Calculated properties

r²SCAN gives orthorhombic CaRhIn2 (space group #63) a density of 6.97 g/cm³, an energy above competing phases of -34 meV/atom, a cohesive energy of 3.71 eV/atom and a states at Fermi level of 0.46 per eV per atom.